Simulation summary

According to r²SCAN, the (100) surface plane of Ti$_{3}$NbGaGe$_{7}$ (C2) has a work function of 4.31 eV.

According to r2SCAN+U, CuMg$_{8}$Mn$_{7}$O$_{24}$ (P$\bar{1}$) has a decomposition energy (negative if stable) of 53 meV/atom and a density of states at the Fermi energy of 0.22 per eV per atom.

At the r²SCAN level, Pr$_{6}$Dy$_{9}$H$_{4}$O$_{15}$F$_{11}$ (Cm) shows a shear modulus of 65 GPa and an elastic modulus (E) of 169 GPa.

According to r2SCAN, against HSE06's band edges, a B$_\text{Si}$ center in BaGeSi$_{5}$N$_{8}$ (Pmn2$_{1}$) has a donor transition level below the conduction band minimum of 3.45 eV, an acceptor charge transition level referenced to the VBM of 1.63 eV and an energy separation between the deepest defect level and the nearest band edge of 1.63 eV.

At the r²SCAN level, Mo$_{5}$Si$_{3}$C Nowotny phase shows a formation energy from the elements of -0.32 eV atom⁻¹.

According to r²SCAN, Mn$_{4}$AlB$_{4}$ (Immm) has a formation energy from the elements of -0.40 eV atom⁻¹.

At the r²SCAN level, the (11$\bar{1}$) surface plane of Ag$_{3}$As$_{2}$O$_{7}$ (C2/c) (remark: perhaps lowered by a distortion) shows a surface energy per unit area of 0.34 J m-2.

According to r²SCAN, Ti2Pt3B6 (R-3m) (no spin) has a formation energy from the elements of -0.51 eV atom⁻¹.

At the r²SCAN level, a H$_\text{i}$ center in Ti$_{12}$Co$_{13}$ZnAl$_{33}$ (P4/mmm) shows a H binding energy (one added atom) of 1.10 eV, a ΔV on adding one H atom of -0.6 Å3 and a H-induced change in net cell magnetic moment (one atom added) of 0.00 μ_B.

According to r²SCAN, Li$_{5}$Ta$_{6}$Se$_{12}$ (P31m) has a D$_{calc}$ of 7.94 g/cm3, a decomposition energy (negative if stable) of 15 meV/atom, an E$_{coh}$ per atom of 4.86 eV atom⁻¹ and a density of states at the Fermi energy of 0.20 per eV per atom.

According to r2SCANh, AgZn$_{7}$Ta$_{16}$O$_{48}$ (C2/m) (remark: the magnetic order is undecided) has a net magnetization of 0.01 μB per atom.

According to r2SCAN+rVV10, In$_{5}$O$_{5}$(OH)Cl$_{4}$ (P2$_{1}$/m) has a volume per atom of 17.4 Å³/atom.